First-principles data

r2SCAN predicts that MgCo2Ge2 in I4/mmm, #139 has a nearest neighbours (Co–Ge) of 2.29 Å and a nearest neighbours (Mg–Ge) of 2.99 Å. r2SCAN gives LaCoIn in Pnma a nearest neighbours (Co–In) of 2.77 Å and a nearest neighbours (La–Co) of 3.05 Å.